Calculated properties

CdI2-type SnSe2, sheet, layer count 1 / r2SCAN+D3(BJ) / ionization potential 6.29 eV